When CaMoF5 (space group P21/c) is calculated with r²SCAN+U, the VBM offset between the two spin channels is 2.99 eV and the spin splitting between the conduction band edges is 0.42 eV.
When Cs2Ag2UTe4 (space group C2/m) is calculated with r²SCAN+rVV10, the VBM offset between the two spin channels is 0.17 eV and the spin splitting between the conduction band edges is 1.05 eV.